Calculated properties

At the DFT (r2SCAN) level, the Σ41 (338)[1-10] symmetric tilt grain boundary in bcc W (remark: not checked against measurements) shows a work of separation of 5.44 J/m².
According to DFT-PBEsol, the (41-52) twin boundary in Mg-type Ru (remark: not checked against measurements) has a work of separation of 5.10 J/m².
At the DFT-PBEsol level, the fcc Cu(001) / 7 Cl atoms per nm² / fcc Cu(001) junction (listed from the bottom up, close-packed rows parallel) (remark: the same calculation in r2SCAN missed its lab check; an idealized interface) shows a work of separation (at the weakest cut) of 0.43 J/m².
At the DFT-PBEsol level, the (221) twin boundary in MnP-type NiSi (remark: not checked against measurements; a lower structure may exist; the cut leaves faces that lie above the crystal's plain ones) shows a work of separation of 3.14 J/m².